DFT results

compound & case & theory & remark & anharmonic wavenumber (Morse estimate) [cm-1] \\
\hline
α-cristobalite SiO$_2$(101) slab bearing 4.9 single silanols (≡Si-OH) per square nanometer of surface & band of the O-H stretch of hydrogen-bonded OH bonded to Si (one mode per cell) at the reacting site after the step O-H* + Ru(EtCp)(dmpd) → O-Ru(EtCp)* + Hdmpd (dmpd = 2,4-dimethylpentadienyl), 1.6 nm² supercell & r2SCAN+rVV10 & such values missed their lab check in r2SCAN+rVV10; the product may have lower forms; rough for a hydrogen-bonded group & 3279 \\
β-Si3N4(0001) with 6.0 NH2 and 6.0 NH per nm² & band of the antisymmetric N-H stretch of weakly hydrogen-bonded NH2 bonded to Si (3 modes per cell) at the reacting site before the step N-H* + Hf(OMe)4 → N-Hf(OMe)3* + MeOH, 1.5 nm² cell & r2SCAN+rVV10 & such values missed their lab check in r2SCAN+rVV10; rough for a hydrogen-bonded group & 3442 \\